Simulation summary

| crystal | symmetry | functional | highest polar longitudinal frequency [cm-1] |
|---|---|---|---|
| Ni2FeSbO6 | R3 | r²SCAN+U and HSE06 | 713 |
| RbGeB3O7 | Pna21 | r2SCAN meta-GGA | 1525 |
| O$_{9}$ScV$_{3}$ | C2/c | r2SCAN meta-GGA | 1045 |
| CdFNa$_{2}$O$_{4}$P | Pnma | r2SCAN meta-GGA | 1126 |